Calculated properties

| formula | system | method | remark | transition level above valence band of In0.5Ga0.5As (0/-2) [eV] |
|---|---|---|---|---|
| As dangling bond (backed by one Al, one Ga and one In) with O in place of the As near the interface of Al2O3 on As-terminated In0.5Ga0.5As(001) | interface 2: In₀.₅Ga₀.₅As(001)/Al₂O₃, lower In₀.₅Ga₀.₅As face, As termination, 0.8 Å into In₀.₅Ga₀.₅As | DFT-HSE06 | one site in one model; this method missed its lab check | 0.31 |